DFT results

DFT (r2SCAN) run on Ti4Nb3 (I4/mmm, #139), (001) surface plane, 11.1 Å slab finished: work function φ = 3.7 eV
HISS run on Fe4Co5Ni7 (P2/m, #10), neutral antisite Fe on the Ni sublattice (Fe(Ni)) (site 4 of 4), 32-atom host supercell finished: density of states N(E) averaged over approximately EF ± 0.4 eV = 0.231 states/eV per atom, spin polarisation near the Fermi level = -14.82 %, total spin moment ms of the cell = 57.3 μ_B, highest spin magnetic moment among all atomic sites = 3.398 μ_B